DFT results

methylated amorphous SiO2 (a model of SiOCH), with 2.8 Si-CH3 and 1.4 OH per nm², carrying the product of O-H* + CoCp(CO)2 → O-Co(CO)2* + CpH, reaction Co(CO)2* + H2 → CoH(CO)2* + H* (with that H on an atom that held the fragment), 1.45 nm² cell | optB88-vdW//r2SCAN+rVV10 (remark: not checked against measurements; one patch of a glass that a learned potential made; the slab may have a lower form) | barrier height measured from the adsorbed state 0.52 eV
OH-terminated amorphous HfO2 (6.7 OH nm⁻²), reaction C8H11O3Si* + H2O → C8H12O3Si + OH* at a full inhibitor layer of trimethoxy(phenyl)silane (bound by SiPh(OMe)3 + H* → SiC8H11O2* + CH4O; 2.5 per nm²), 1.19 nm² cell, gas at 10 Pa | transition-state theory on ωB97M-V//r2SCAN+rVV10 (remark: r2SCAN+rVV10 missed its lab check on layers' densities and losses; a higher saddle may lie on the way; an unconfirmed saddle; one patch of a glass that a learned potential made; with estimated vibrations) | Arrhenius activation energy E_a with the adsorbed state as initial state, T = 250 °C 1.24 eV | log10 k_fwd (k_fwd in s⁻¹, adsorbed reactant) at 250 °C 3.4 | log10 of the reaction probability at 250 °C -8.4
TiN(111) with a full monolayer of O at the next-layer N lattice sites and 1/3 ML H bonded to O, reaction Ru(cymene)(chd) → C16H21Ru* + H* (by C-H scission; Ru(cymene)(chd) = (1,3-cyclohexadiene)(p-cymene)ruthenium), 0.93 nm² cell | r2SCAN+rVV10 (remark: not checked against measurements) | reaction energy before product desorption, relative to the separated reactants 0.72 eV
OH-terminated amorphous Ta2O5 (4.7 OH nm⁻²), H2 adsorbed on a full inhibitor layer of ethanol (bound by EtOH + OH* → C2H5O* + H2O; 4.7 per nm²), 1.27 nm² cell | transition-state theory on r2SCAN+rVV10 (remark: this method missed its lab check on layers' densities and losses; one patch of a glass that a learned potential made; the slab has a lower form) | log₁₀ of the Arrhenius prefactor for desorption of the intact molecule, in s⁻¹, at 250 °C 12.7 | log10 of the rate coefficient for molecular desorption in s⁻¹ at 150 °C 12.8 | log10 of the rate coefficient for molecular desorption in s⁻¹ at 250 °C 12.8 | log10 of the rate coefficient for molecular desorption in s⁻¹ at 350 °C 12.8 | log10 of the rate coefficient for molecular desorption in s⁻¹ at 450 °C 12.7
a-Al2O3 (7.2 OH/nm²) bearing O-Co(C5H5)* formed by O-H* + Cp2Co → O-Co(C5H5)* + CpH, H2 adsorbed, 1.11 nm² cell | ωB97M-V//r2SCAN+rVV10 (remark: not checked against measurements; includes a rearrangement of the surface; its electronic state is in doubt; one patch of a glass that a learned potential made; the precursor's own reaction is doubtful; the slab has a lower form) | molecular E_ads, negative for exothermic adsorption 0.02 eV
Si(100)-(2×1), with one H on each dimer atom, reaction Si-H* + Mo(NtBu)2(NMe2)2 → Si-Mo(NtBu)2(NMe2)* + HNMe2 (Mo(NtBu)2(NMe2)2 = bis(tert-butylimido)bis(dimethylamido)molybdenum), 2.36 nm² cell | ωB97M-V//r2SCAN+rVV10 (remark: not checked against measurements) | reaction energy from the separated reactants to the separated products -0.63 eV
clean copper (111) surface, reaction [C2H3O2]* + Hf(OiPr)4 → OiPr* + [C2H3O2]Hf(OiPr)3* (Hf(OiPr)4 = tetraisopropoxohafnium) at a full inhibitor layer of acetic acid (bound by AcOH → C2H3O2* + ½ H2; 6.7 per nm²), less one molecule per cell,, 1.48 nm² cell | r2SCAN+rVV10 (remark: not checked against measurements; an unconfirmed saddle) | saddle-point energy relative to the isolated reactants -0.33 eV | barrier height measured from the adsorbed state 0.57 eV
amorphous RuO2 film on Ru(0001) bearing 3.8 OH/nm² (model of the native oxide on Ru), trichloro(cyclopentadienyl)hafnium adsorbed, 1.57 nm² cell | rev-vdW-DF2//r2SCAN+rVV10 (remark: not checked against measurements; a structure isn't fully relaxed; includes a change of the surface's moments; its electronic state is in doubt; one patch of a glass that a learned potential made) | molecular E_ads, negative for exothermic adsorption -1.59 eV
clean molybdenum (110) surface, Mo(CO)6 adsorbed on a full inhibitor layer of N,N-dimethylaniline (bound by PhNMe2 → C8H10N* + ½ H2; 2.0 per nm²), 1.54 nm² cell | r2SCAN+rVV10 (remark: not checked against measurements) | molecular E_ads, negative for exothermic adsorption -0.62 eV
TiN(111) having a complete layer of O at the next N positions with H on one O in three, as against amorphous SiO2 with 4.1 OH/nm², initial uptake of bis(tert-butylimido)bis(dimethylamido)molybdenum with no inhibitor, precursor at 10 Pa | transition-state theory on r2SCAN+rVV10 (no better than guessing on published processes) (remark: this method missed its lab check on sticking probabilities; first steps on ideal surfaces, not a film's selectivity; one patch of a glass that a learned potential made; the slab has a lower form; this approach missed its lab check on selectivity; uptake on SiO2 may be too high; uptake on oxidised TiN may be too high) | decades of uptake selectivity, oxidised TiN over SiO2, at 150 °C 0.0 | decades of uptake selectivity, oxidised TiN over SiO2, at 250 °C 0.0 | decades of uptake selectivity, oxidised TiN over SiO2, at 350 °C 0.0
clean iridium (111) surface, reaction HfCl4 → HfCl3* + Cl* at a full inhibitor layer of aniline (bound by aniline → aniline*; 1.3 per nm²), 1.59 nm² cell | optB88-vdW//r2SCAN+rVV10 (remark: not checked against measurements) | saddle-point energy relative to the isolated reactants -2.17 eV | barrier height measured from the adsorbed state 0.35 eV | ΔE‡ shift of the TS level by the inhibitor (inhibited − uninhibited, best site on each) -0.87 eV | reaction energy before product desorption, relative to the separated reactants -2.59 eV
hydroxylated m-ZrO2(-111) surface (4.5 bridging OH/nm²), (2,4-dimethylpentadienyl)(ethylcyclopentadienyl)ruthenium adsorbed, 1.33 nm² cell, gas at 10 Pa | transition-state theory on optB88-vdW//r2SCAN+rVV10 (remark: not checked against measurements) | lg θ_eq for molecular adsorption at 250 °C, with no reactions considered -4.3
hydroxylated hexagonal La2O3(0001), with 10.0 OH per nm², reaction MoCl5 → MoCl4* + Cl*, 1.20 nm² cell | rev-vdW-DF2//r2SCAN+rVV10 (remark: r2SCAN+rVV10 missed its lab check on barriers; a higher saddle may lie on the way; a lower path may exist; other bonds change too; the slab has a lower form; the surface has many forms, and lower ones may exist) | saddle-point energy relative to the isolated reactants -3.65 eV
NH2/NH-terminated amorphous Si3N4 (4.3 NH2/nm², 4.3 NH/nm²), reaction N-H* + MoCp2H2 → N-MoH2(C5H5)* + CpH (MoCp2H2 = bis(cyclopentadienyl)dihydridomolybdenum) at a full inhibitor layer of acetic acid (bound by AcOH + NH2* → C2H3O2* + NH3; 4.3 per nm²), less one molecule per cell,, 1.16 nm² cell, gas at 10 Pa | transition-state theory on optB88-vdW//r2SCAN+rVV10 (remark: not checked against measurements; its edge-sharing tetrahedra may be unusually reactive; one patch of a glass that a learned potential made; the slab has a lower form; with estimated vibrations) | log10 k_fwd (k_fwd in s⁻¹, adsorbed reactant) at 250 °C -20.6
clean tungsten (110) surface, reaction MoCl5 → MoCl4* + Cl* at a full inhibitor layer of (3-aminopropyl)triethoxysilane (bound by APTES → SiC7H18NO2* + C2H5O*; 1.3 per nm²), less one molecule per cell,, 1.48 nm² cell, gas at 10 Pa | transition-state theory on optB88-vdW//r2SCAN+rVV10 (remark: not checked against measurements; its electronic state is in doubt; other bonds change too; the product can fall back, so it assumes a further step that takes 1 s; with estimated vibrations) | base-10 logarithm of the per-site net rate in s⁻¹ at 250 °C, assuming no competing reactions 3.3 | base-10 logarithm of the per-site net rate in s⁻¹ at 400 °C, assuming no competing reactions 2.8 | base-10 logarithm of the per-site net rate in s⁻¹ at 550 °C, assuming no competing reactions 2.5
clean ruthenium (0001) surface, HfCl4 adsorbed on a full inhibitor layer of (dimethylamino)dimethyl(octyl)silane (bound by SiMe2(nOct)(NMe2) → SiC12H28N* + ½ H2; 1.9 per nm²), 1.57 nm² cell | transition-state theory on r2SCAN+rVV10 (remark: not checked against measurements; it binds more strongly between the inhibitors; the inhibitors move aside, over an unknown barrier; with estimated vibrations) | Arrhenius parameter E_a of molecular desorption at 250 °C 0.47 eV | log₁₀ of the Arrhenius prefactor for desorption of the intact molecule, in s⁻¹, at 250 °C 16.5 | log10 of the rate coefficient for molecular desorption in s⁻¹ at 150 °C 10.8 | log10 of the rate coefficient for molecular desorption in s⁻¹ at 250 °C 11.9 | log10 of the rate coefficient for molecular desorption in s⁻¹ at 350 °C 12.7